First-principles data

the dissociation of WClBr4 into WBr4 and Cl in the gas phase was studied in r²SCAN-D4//ωB97X-D3(BJ) (remark: not checked against measurements), where its bond dissociation energy at 0 K equals 2.81 eV.

the gas-phase dissociation InEt → In + C2H5 was studied in PBE0-D3(BJ)//ωB97X-D3(BJ) (remark: not checked against measurements), where its bond dissociation energy at 0 K equals 1.85 eV.

the gas-phase dissociation MoH5 → MoH4 + H was studied in CCSD(T)//ωB97X-D3(BJ) (remark: not checked against measurements), where its bond dissociation energy at 0 K equals 2.16 eV.

Within r²SCAN-D4//ωB97X-D3(BJ), the gas-phase dissociation SiMe2(OSiMe3) → SiMe(OSiMe3) + CH3 (remark: not checked against measurements) is found to have a bond dissociation energy at 0 K of 2.42 eV.